HfTeH2 (R3m)
functional: DFT-r2SCAN
effective mass of electrons: 0.29 m0

tetragonal Pb2OSe (I-42d)
functional: DFT-HSE06
effective mass of electrons: 0.37 m0

rhombohedral MgB2GeO6 (R-3)
functional: DFT-r2SCAN
effective mass of electrons: 1.05 m0

orthorhombic AgScSrTe3 (Cmcm)
functional: r2SCAN+D3(BJ)
effective mass of electrons: 0.68 m0

Ba4BiTeSBr (I-4m2)
functional: DFT-HSE06
effective mass of electrons: 0.38 m0

monoclinic ScBr2I (C2/m)
functional: TASK
effective mass of electrons: 1.00 m0

Sn6SSeTe4 (P3m1)
functional: HLE17
effective mass of electrons: 0.20 m0

cubic AuNa3O (Pm-3m)
functional: BEEF-vdW
effective mass of electrons: 0.26 m0

trigonal MgPb2S3 (P-3m1)
functional: DFT (LDA)
effective mass of electrons: 0.27 m0

trigonal Li2CaSrP2 (P-3m1)
functional: DFT-PBEsol
effective mass of electrons: 0.46 m0

SnZnSe2 (R3m)
functional: vdW-DF2
effective mass of electrons: 0.23 m0

monoclinic GaAuAg2F6 (C2/m)
functional: DFT-HSE06
effective mass of electrons: 0.88 m0

monoclinic Mg3BeTe4 (Cm)
functional: DFT-PBEsol
effective mass of electrons: 0.19 m0

triclinic Cd3ZnMg2Se4Te2 (P1)
functional: DFT-r2SCAN
effective mass of electrons: 0.14 m0

BaRaCaSeO6 (F-43m)
functional: r2SCAN+D3(BJ)
effective mass of electrons: 0.51 m0

trigonal Pd3Ti2ZrSi3 (P3m1)
functional: DFT-PBEsol
effective mass of electrons: 0.96 m0

Ge4Se3S (Cm)
functional: optB88-vdW
remark: doubtful
effective mass of electrons: 0.25 m0

trigonal Sn3Hf2S10 (P-3m1)
functional: r2SCAN+D3(BJ)
effective mass of electrons: 0.54 m0

rhombohedral VTl3SeS3 (R3m)
functional: vdW-DF2
remark: doubtful
effective mass of electrons: 1.57 m0

monoclinic GaAlSeS (Pm)
functional: r2SCAN+D3(BJ)
effective mass of electrons: 0.48 m0

monoclinic CuAuRb2Se2 (C2/m)
functional: TASK
effective mass of electrons: 0.44 m0

BiSb3Te4I4 (P3m1)
functional: r2SCAN+D3(BJ)
effective mass of electrons: 0.43 m0

orthorhombic AlInB2As4 (Pmm2)
functional: DFT-r2SCAN
effective mass of electrons: 0.21 m0

Ba3STe2 (I4/mmm)
functional: DFT-HSE06
remark: doubtful
effective mass of electrons: 0.38 m0

monoclinic SnPb2MgTe3S (Pm)
functional: DFT-r2SCAN
effective mass of electrons: 0.16 m0

monoclinic IrLiRb2I2Br4 (C2/m)
functional: vdW-DF2
remark: doubtful
effective mass of electrons: 1.23 m0

NaIrS2 (P-3m1)
functional: rev-vdW-DF2
effective mass of electrons: 0.37 m0

tetragonal ZnPb6Se7 (I4/mmm)
functional: DFT-r2SCAN
effective mass of electrons: 0.20 m0

rhombohedral Pb2MgGe2S5 (R3m)
functional: DFT-HSE06
effective mass of electrons: 0.27 m0

Tl4InBr3I2 (C2/m)
functional: DFT-PBEsol
effective mass of electrons: 0.25 m0

Ag4SrPbO4 (C2)
functional: AM05
effective mass of electrons: 0.67 m0

trigonal Zn2SeTe (P3m1)
functional: HISS+SOC
effective mass of electrons: 0.15 m0